Simulation summary

GaSb with Zn impurities at 10^19 cm⁻³, grown at 700 °C under conditions corresponding to 0.5 on a scale from anion-poor (0) to anion-rich (1) / VASP (PBEsol) (remark: in holes, at the solubility limit) / base-10 logarithm of the doping limit per cm³: 20.69
SnSe with Na impurities at 10^19.58 cm⁻³, grown at 520 °C under conditions corresponding to 1 on a scale from anion-poor (0) to anion-rich (1) / HSE (33% exact exchange) defect energies in mass action (remark: in holes, at the solubility limit) / base-10 logarithm of the doping limit per cm³: 19.68
4H-SiC, doped with 10^18 cm⁻³ Al, grown at 1600 °C with anion share 1 / VASP (PBEsol with hybrid band edges) (remark: in holes, at the solubility limit) / base-10 logarithm of the doping limit per cm³: 17.01
WS2, doped with 10^20.55 cm⁻³ Nb, grown at 1100 °C with anion share 0.85 / our DFT code (r²SCAN) (remark: in holes, at the solubility limit) / base-10 logarithm of the doping limit per cm³: 20.87
sodium-doped SnS with a dopant concentration of 10^19.4 cm⁻³, annealed at 350 °C after growth at 700 °C, an anion share of 1 and a hydrogen partial pressure of 10^−4 bar / VASP (PBEsol) (remark: hydrogen from H2 or its compound with the anion, whichever gives it the lower chemical potential; in holes, at the solubility limit) / base-10 logarithm of the doping limit per cm³: 20.74
ZnTe with Na impurities at 10^17.9 cm⁻³, grown at 700 °C under conditions corresponding to 0.1 on a scale from anion-poor (0) to anion-rich (1) / VASP (PBEsol) (remark: in holes, at the solubility limit) / base-10 logarithm of the doping limit per cm³: 17.69